First-principles data

formula & symmetry & theory & density of states N(E) averaged over approximately EF ± 0.2 eV [states/eV per atom] & mean carrier speed at the Fermi energy [10⁵ m/s] \\
\hline
TaO & P4/nmm & HSE06 & 0.494 & 5.293 \\